At the r2SCAN-D4//ωB97X-D3(BJ) level, the gas-phase dissociative ionization e⁻ + InH2(SMe) → InH(SMe) + H⁺ + 2 e⁻ (remark: not checked against measurements) shows a thermodynamic threshold energy at 0 K of 16.46 eV.

At the rev-vdW-DF2 level, solid Mo(C11H19N2)2(NtBu)2 (C11H19N2 has SMILES CC(C)(C)c1cc(C(C)(C)C)[n-]n1) (molecular crystal, space group P21/c, Z = 4 in the primitive cell) shows a mean bond length ⟨d(Mo–N)⟩ of 2.047 Å, a shortest intermolecular H···H distance of 2.19 Å, a closest intermolecular C···H contact of 2.79 Å and a shortest intermolecular C···C distance of 3.52 Å.

At the a collision-limit estimate on r2SCAN-D4//PBE0-D3(BJ) level, the gas-phase reaction Ni(allyl)(hfac) → Ni(hfac) + allyl (hfac: hexafluoroacetylacetonato) (remark: not checked against measurements) shows a log10 of the upper limit to the high-pressure-limit rate constant (s⁻¹) at 200 °C of -10.5, a log10 of the upper limit to the high-pressure-limit rate constant (s⁻¹) at 300 °C of -5.1 and a log10 of the upper limit to the high-pressure-limit rate constant (s⁻¹) at 400 °C of -1.4.

According to r2SCAN+rVV10//rev-vdW-DF2, the CH₃C(O)CC(CH₂)O adsorbate on Mo(110) (remark: the same calculation in rev-vdW-DF2 missed its lab check) has a formation energy taking CH₄(g), H₂O(g) and H₂(g) as reference states of 3.40 eV.

According to r2SCAN+rVV10//rev-vdW-DF2, the dissociation of adsorbed SiN into adsorbed N and Si on Ru(0001) (remark: the same calculation in rev-vdW-DF2 missed its lab check) has an activation barrier relative to the adsorbed reactant of 0.36 eV.

At the r2SCAN+rVV10 level, the reaction OH* + MeSO3H → O3SMe* + H2O (surface group's replacement) on hydroxylated rutile SnO₂(110) with 4.7 terminal OH and 4.7 bridging OH per nm² (slab model with a 1.29 nm² lateral cell) (remark: sensitive to the slab's thickness) shows an interatomic distance of the newly created Sn-O bond in the reaction product of 2.13 Å.

At the RPBE//r2SCAN+rVV10 level, the reaction O-H* + InMe3 → O-InMe2* + CH4 (first ligand exchange) on hydroxylated anatase TiO₂(001), OH_t density = 4.7 nm⁻² (t = terminal) (slab model with a 1.28 nm² lateral cell) (remark: r2SCAN+rVV10 missed its lab check on barriers) shows an E_a (relative to the adsorbed state) of 0.40 eV and a transition-state energy relative to the separated reactants of 0.37 eV.

At the PBE0-D3(BJ)//ωB97X-D3(BJ) level, gaseous BEt (name: ethylboron) shows an IP_vert of 8.35 eV.

At the r2SCAN-D4//ωB97X-D3(BJ) level, the gas-phase dissociative ionization e⁻ + CF3CHFCHF2 → CHF2CHCF3 + F⁺ + 2 e⁻ (parent molecule: 1,1,1,2,3,3-hexafluoropropane) shows a thermodynamic threshold energy at 0 K of 22.02 eV.

According to r2SCAN-D4//ωB97X-D3(BJ), the gas-phase dissociative ionization e⁻ + YH(vinyl)2 → Y(vinyl)2⁺ + H + 2 e⁻ (remark: not checked against measurements) has a thermodynamic threshold energy at 0 K of 8.28 eV.

At the hybrid DFT (HSE06) level, interstitial Ag (Agᵢ) diffusion in ordered Hf₀.₅Zr₀.₅O₂ in Pc (an ordered alloy, path: the lowest for long-range travel along one line, charge +2) (remark: not checked against measurements) shows an E_m of 1.72 eV.

At the transition-state theory on optB88-vdW//r2SCAN+rVV10 level, the reaction N-[C2H6ClSi]* + Hf(NMe2)4 → N-Hf(NMe2)3* + [C2H6ClSi]NMe2 (Hf(NMe2)4 = tetrakis(dimethylamido)hafnium) at a full inhibitor layer of dichlorodimethylsilane (bound by SiMe2Cl2 + H* → SiC2H6Cl* + HCl; 2.6 per nm²), less one molecule per cell, on a-Si₃N₄ with 4.3 NH₂/nm² and 4.3 NH/nm² (supercell area 1.16 nm², p_gas = 10 Pa) (remark: not checked against measurements; a higher saddle may lie on the way; an unconfirmed saddle; its edge-sharing tetrahedra may be unusually reactive; one patch of a glass that a learned potential made; the slab has a lower form; with estimated vibrations) shows a log10 of the site-normalized net reaction rate in s⁻¹ at 150 °C, with competing channels neglected of -29.7, a log10 of the site-normalized net reaction rate in s⁻¹ at 250 °C, with competing channels neglected of -25.2 and a log10 of the site-normalized net reaction rate in s⁻¹ at 350 °C, with competing channels neglected of -22.2.

At the CCSD(T)//ωB97X-D3(BJ) level, the gas-phase ion-pair formation e⁻ + InMe2(NHMe) → InMe(NHMe)⁺ + CH3⁻ + e⁻ (remark: not checked against measurements) shows a thermodynamic threshold energy at 0 K of 8.86 eV.

At the r2SCAN+rVV10 level, the etch step (*O)3GeF + HF(g) + H2O(g) → (*O)2GeF2 + *OH + H2O(g) (HF breaking the Ge-O back bond, with H2O as the proton's relay; Ge in place of the reacting Si atom) on OH-terminated SiO₂(101) (α-cristobalite, single silanols, 4.9 OH nm⁻²) (simulation box with 1.63 nm² in-plane area) shows an energy of the highest occupied state of the initial slab, referenced to vacuum of -8.29 eV and a LUMO level of the slab before the etch step (E_vac = 0) of -2.00 eV.

According to r2SCAN molecular dynamics, one impact of a neutral 14.3 eV Xe atom on bare (111) face of Pt (angle to normal: 45°, impact parameters: 0.92 Å and 1.05 Å (two top-layer Pt atoms), slab temperature: 0 K, depth origin: topmost host atom, positive downward) (remark: one trajectory, not a mean) has a potential energy change at 87.2 fs of 6.79 eV, a potential energy change at 94.9 fs of 4.92 eV, a potential energy change at 139.2 fs of 4.02 eV, a potential energy change at 180.9 fs of 4.67 eV, a potential energy change at 201.6 fs of 4.07 eV and a potential energy change at 243.4 fs of 4.38 eV.

According to transition-state theory on CCSD(T)//PBE0-D3(BJ), the gas-phase reaction GeCl3(OEt) → GeHCl3 + MeCHO (remark: not checked against measurements) has a log10(k∞/s⁻¹) at 200 °C of -18.1, a log10(k∞/s⁻¹) at 300 °C of -12.5 and a log10(k∞/s⁻¹) at 400 °C of -8.6.